Computed values

Crystal & Case & Method & Remark & Result \\
\hline
pristine Ti(0001) & ordered monolayer of the thiol C12H26S (R-SH → RS* + ½ H2, R = dodecyl), 5.39 molecules per nm², 2 per cell & rev-vdW-DF2 & this kind of calculation missed its lab check; r2SCAN+rVV10's magnetism here may be an artefact; such tilts were far too large; without spin, though the layer may be magnetic & average tail tilt angle from the surface normal 28.5 degrees \\
O vacancy near the HfO$_{2}$/SiO$_{2}$/Si$_{0.75}$Ge$_{0.25}$(001) interface (Si$_{0.75}$Ge$_{0.25}$ strained to Si) & 2.6 Å into the amorphous SiO2 from interface 1, the upper (001) face of Si0.75Ge0.25 against SiO2, total charge 0, reaction: among the atoms of Si-Si + HF, a step that breaks F-H and forms Hf-O, O-Hf, Si-H and Si-F & HISS & one path at one site in one model; the reactants have a lower arrangement; not checked against measurements & relative energy of the initial state (zero: separated neutral site and HF gas molecule) 0.45 eV \\